Formula & Space group & Method & Nearest neighbours (Ga–Ga) [Å] & Nearest neighbours (Ag–Ga) [Å] & Nearest neighbours (Sr–Ga) [Å] & Nearest neighbours (Sr–Ag) [Å] \\
\hline
Sr$_2$AgGa$_2$ intermetallic & Amm2, orthorhombic & r2SCAN & 2.74 & 2.79 & 3.25 & 3.26 \\